Compound & Case & Theory & Remark & Result \\
\hline
missing gallium atom with 3 added H near the interface of amorphous SiO$_{2}$ on amorphous InGaZnO$_{4}$ & 2.6 Å into the a-InGaZnO$_{4}$ from interface 1 & DFT-HSE06 & one site in one model; shallow levels aren't counted; the passivant doesn't stay bonded at the defect; includes a wider rearrangement of the stack & stable charge with the Fermi level at the VBM of amorphous InGaZnO4 6 e; stable charge with the Fermi level at the CBM of amorphous InGaZnO4 0.00 e \\
O monovacancy next to 2 La substituted for 2 Hf near the interface of amorphous InGaZnO$_{4}$ capped with amorphous HfO$_{2}$ & 5.7 Å into the a-HfO$_{2}$ from interface 1 & TASK & one site in one model; shallow levels aren't counted & stable charge with the Fermi level at the VBM of amorphous InGaZnO4 2 e; stable charge with the Fermi level at the CBM of amorphous InGaZnO4 0.00 e \\
O vacancy with added N near the amorphous Al$_{2}$O$_{3}$/amorphous InGaZnO$_{4}$ interface & 2.0 Å into the a-Al$_{2}$O$_{3}$ from interface 1 & DFT-r2SCAN & one site in one model; shallow levels aren't counted; the defect moves or rebonds away from this site; includes a wider rearrangement of the stack; a more oxidized form may be more stable & stable charge with the Fermi level at the VBM of amorphous InGaZnO4 5 e \\